Formula  Space group  Case  measured  Functional  Remark  Result
Ta2Al3C4  P63/mmc  under 5 GPa  -  r²SCAN  -  lattice constant a 3.262 Å; lattice constant c 21.30 Å; density 8.304 g/cm³; mean distance to the nearest neighbour 2.038 Å; shortest distance from Ta to its first shell of neighbours 2.195 Å; longest distance from Ta to its first shell of neighbours 2.427 Å
KLaHf2Se6  P4/mmm  on the lattice of KLaRu2Se6  -  WC  doubtful  density of states within about 0.2 eV of the Fermi level 0.059 states/eV per atom
InBN2  P3m1  -  -  rev-vdW-DF2  -  formation energy 0.45 eV/atom
MnFeCo2Ni4  Pmm2  +3.6% [001] uniaxial strain, lateral dimensions fixed  -  GGA-PBEsol  -  density of states within about 0.2 eV of the Fermi level 0.956 states/eV per atom; spin polarisation near the Fermi level -24.31 %; largest spin moment on one atom 3.050 μB; energy relative to the unstrained cell 11.14 meV/atom; uniaxial stress, positive in tension 9.291 GPa
TiNbAlC  P-6m2  -  -  GGA-PBEsol  -  volume 13.9 Å³/atom
KTi2CP  P4mm  (110) biaxial strain, ε_∥ = -2.25%, ε_⊥ = 0  -  GGA-PBEsol  -  energy relative to the unstrained cell 9.024 meV/atom; mean in-plane stress, positive in tension -3.137 GPa
GeSi2O6  C222  uniaxially strained by +2% along [010]  -  CHGNet 0.3.0 (machine-learned potential)  -  energy relative to the unstrained cell 1.455 meV/atom; uniaxial stress, positive in tension 1.579 GPa
BaSrZr2O6  R3m  -  -  HSEsol  -  calculated smallest direct gap 4.794 eV
Ti4AlN5  R-3m  -  -  optB88-vdW  doubtful: it includes the strain energy of another functional's geometry  formation energy -2.03 eV/atom
ordered Hf0.5Ti0.5Si  Pmc21  +1.5% isotropic strain within the (001) plane  -  LDA  -  density of states within about 0.4 eV of the Fermi level 0.355 states/eV per atom; energy relative to the unstrained cell 6.193 meV/atom; mean in-plane stress, positive in tension 4.316 GPa
SiC (silicon carbide)  P-6m2  -  -  GGA-PBEsol  -  density of states within about 0.2 eV of the Fermi level 0.288 states/eV per atom; mean Fermi velocity 10.85 10⁵ m/s
Cs2PbSnICl5  Pmmm  -  -  HSE  -  calculated band gap 1.95 eV
In2GaAlN4  I-4  +3% biaxial strain in the (001) plane  -  GGA-PBEsol  -  calculated band gap 0.72 eV
ordered ZnS0.5Se0.5  P3m1  -  -  B3LYP  -  calculated band gap 3.05 eV
211 MAX phase Zr2AlC  -  -  -  r²SCAN  -  volume 17.4 Å³/atom
B2 IrAl  -  -  -  GGA-PBEsol  -  volume 13.4 Å³/atom
La3CeO4  Amm2  at 15 GPa  -  GGA-PBE  -  magnetic moment 0.60 μB/atom
TaSi3C2Ge2  Cmm2  -  -  GGA-PBE  -  density of states within about 0.2 eV of the Fermi level 0.375 states/eV per atom
trigonal selenium  -  -2.4% isotropic strain within the (0001) plane  -  PBE+D3(BJ)  -  lowest optical phonon at the zone centre (negative if imaginary) 130.9 cm⁻¹
ZnGeS2  R-3m  -  -  LDA  -  formation energy -0.49 eV/atom
CoCu3  P-6m2  -  -  optB88-vdW  doubtful: it includes the strain energy of another functional's geometry  formation energy 0.10 eV/atom
MoSeTe  R3m  -  -  PET-OMat-S+D3(BJ) (machine-learned potential)  -  volume 21.8 Å³/atom
Pb3C2Ge  P3m1  -  -  GGA-PBE  -  density 8.409 g/cm³; mean distance to the nearest neighbour 2.399 Å; lattice constant a 3.986 Å; lattice constant c 10.31 Å; mean distance from the Pb site to its first shell of neighbours 2.385 Å
ordered Hf0.25Zr0.75S2  P-43m  -  -  GGA-PBE  doubtful: it includes the strain energy of another functional's geometry  formation energy -1.35 eV/atom
TlAlF4 (thallium tetrafluoroaluminate)  P4/mmm  -  -  rSCAN  doubtful: it includes the strain energy of another functional's geometry  formation energy -3.25 eV/atom
Li2CoMn3O8  R-3m  +2% uniaxial strain along [11-20]  -  GGA-PBE  -  magnetic moment 0.57 μB/atom
HfSn3Se8  Cmmm  -  -  MACE-MPA-0 (machine-learned potential)  -  volume 26.8 Å³/atom
ordered MnSe0.5Te0.5  -  2D sheet  -  HSEsol  -  magnetic moment 1.38 μB/atom
CoTe (cobalt(II) telluride)  P63/mmc  (0001) biaxial strain, ε_∥ = +1.5%, ε_⊥ = 0  -  MACE-MPA-0 (machine-learned potential)  without LO-TO splitting  highest zone-center phonon 214 cm-1
TiSi (titanium monosilicide)  Cmmm  -  TiSi (Pnma): density = 4.32 g/cm³ (X-ray)  GGA-PBEsol  -  lattice constant a 3.622 Å; lattice constant b 4.107 Å; lattice constant c 3.792 Å; density 4.473 g/cm³; mean distance to the nearest neighbour 2.622 Å; shortest distance from Si to its first shell of neighbours 2.622 Å
Tl2BiSbS4  C2/m  -  -  PET-OMAD-S (machine-learned potential)  -  formation energy -0.39 eV/atom
As2Se3 (arsenic triselenide)  -  2D sheet, uniaxial strain of -1.6% parallel to the shortest primitive vector  -  GGA-PBEsol  -  lattice constant a 4.084 Å; lattice constant b 12.05 Å; mean distance to the nearest neighbour 2.396 Å; height between the outermost atoms 2.947 Å; shortest distance from As to its first shell of neighbours 2.378 Å; longest distance from As to its first shell of neighbours 2.467 Å